La8CuSn2 (space group P-1) by PET-OMAD-S (machine-learned potential) => bulk elastic modulus 45 GPa
MnFeAl2, (110) film, thickness of about 8 Å, with substitution of the outermost Fe by Co by HSE => net magnetization 1.36 Bohr magnetons per atom